Within PBEsol, monoclinic Fe4SrCsAs4 (C2/m) is found to have a mass density of 6.367 g/cc, a mean NN distance of 2.506 Å, a unit-cell parameter b of 3.792 Å, a unit-cell parameter c of 7.577 Å, a cell angle beta (conventional cell) of 105.2 ° and an average distance from the Cs site to its 20 nearest neighbors of 3.664 Å. Within PBE+D3(BJ), rhombohedral CdGeP2 (R3m) is found to have a mass density of 4.497 g/cc, a mean NN distance of 2.362 Å, an a-axis lattice constant of 4.008 Å, a unit-cell parameter c of 19.67 Å and an average distance from the Cd site to its 3 nearest neighbors of 2.463 Å. In experiments on CdGeP2 (chalcopyrite, I-42d), the density is 4.48 g/cm³. trigonal TiHf2CN2 (P-3m1) was studied in r²SCAN, where its mass density equals 11.00 g/cc, its mean NN distance equals 2.225 Å, its a-axis lattice constant equals 3.174 Å, its unit-cell parameter c equals 7.697 Å and its average distance from the Ti site to its 6 nearest neighbors equals 2.189 Å. Within r²SCAN, 3R delafossite YCuO2 is found to have a mass density of 4.990 g/cc, a mean NN distance of 1.933 Å, an a-axis lattice constant of 3.531 Å, a unit-cell parameter c of 17.06 Å and an average distance from the Y site to its 6 nearest neighbors of 2.282 Å. When it is measured, a = 3.533, c = 17.136 Å (delafossite). Within PBEsol, Cu6FeGeS8 (F-43m) (-0.8% biaxial strain in the (001) plane) is found to have a mass density of 4.598 g/cc, a mean NN distance of 2.222 Å, a minimum first-shell distance around Fe of 2.174 Å, a largest Fe–ligand distance in the first coordination shell of 2.174 Å and a relative change in the (001) interplanar spacing of 1.137 %. CsSrCl3 (P1) was studied in PBE, where its mass density equals 2.893 g/cc, its mean NN distance equals 3.077 Å, its a-axis lattice constant equals 5.724 Å, its unit-cell parameter b equals 5.724 Å, its unit-cell parameter c equals 5.725 Å and its average distance from the Cl site to its 2 nearest neighbors equals 2.862 Å. Co3Cu (P-6m2) was studied in PBEsol, where its mass density equals 9.339 g/cc, its mean NN distance equals 2.434 Å, its a-axis lattice constant equals 2.467 Å, its unit-cell parameter c equals 8.106 Å and its average distance from the Cu site to its 12 nearest neighbors equals 2.500 Å. Within PBE, cubic perovskite TiCaO3 is found to have a mass density of 3.848 g/cc, a mean NN distance of 2.104 Å, an a-axis lattice constant of 3.886 Å and an average distance from the Ca site to its 12 nearest neighbors of 2.748 Å. As measured, it has a = 3.81 Å (E2_1 (perovskite type), listed as cubic, diffraction). As measured, TiCaO3 (perovskite, Pnma) has a density of 4 g/cm³ (approximate). trigonal Zn3CdS4 (P3m1) was studied in PBEsol, where its mass density equals 4.420 g/cc, its mean NN distance equals 2.342 Å, its a-axis lattice constant equals 3.853 Å, its unit-cell parameter c equals 12.76 Å and its average distance from the S site to its 4 nearest neighbors equals 2.374 Å. Within PBEsol, LiAgF2 (C2/m) is found to have a mass density of 5.413 g/cc, a mean NN distance of 2.017 Å, an a-axis lattice constant of 5.114 Å, a unit-cell parameter b of 2.951 Å, a unit-cell parameter c of 6.428 Å and a cell angle beta (conventional cell) of 104.9 °. Within rev-vdW-DF2, hexagonal Hg2BeSiC2 (P-6m2) is found to have a mass density of 8.003 g/cc, a mean NN distance of 2.170 Å, an a-axis lattice constant of 3.097 Å, a unit-cell parameter c of 11.55 Å and an average distance from the Hg site to its 6 nearest neighbors of 2.935 Å. trigonal Sn2C3Si3 (P3m1) was studied in LDA, where its mass density equals 5.026 g/cc, its mean NN distance equals 2.044 Å, its a-axis lattice constant equals 3.141 Å, its unit-cell parameter c equals 13.83 Å and its average distance from the C site to its 4 nearest neighbors equals 1.974 Å.